formula	symmetry	case	method	remark	E_surf [J/m²]
Pt2GeSi	Pmc21	(010) surface, 18.1 Å film	PET-OMat-S (machine-learned potential)	-	1.48
CsTlP2S6 (100) surface	Imm2	14.2 Å thick layer	DFT (PBEsol)	-	0.09
ordered Sc0.5In0.5N (001) surface	I41/amd	9.1 Å thick layer	PET-MAD-S 1.6 (machine-learned potential)	-	1.15
Li2GeO3 (110) surface	Cmc21	4.8 Å thick layer	SevenNet-l3i5 (machine-learned potential)	-	0.87
YSc2N3 (10-10) surface	P-3m1	11.3 Å thick layer	PW91	doubtful: it includes the strain energy of another functional's geometry	3.12
ZrTaC2 (11-20) surface	R-3m	9.6 Å thick layer	MACE-MPA-0 (machine-learned potential)	-	2.96
beta-Sn3N4	P63/m	(0001) surface, 3.5 Å film	PBE+D3	doubtful: it includes the strain energy of another functional's geometry	0.93
CdSb (001) surface	Pbca	4.4 Å thick layer	r2SCAN meta-GGA	doubtful: it includes the strain energy of another functional's geometry	0.36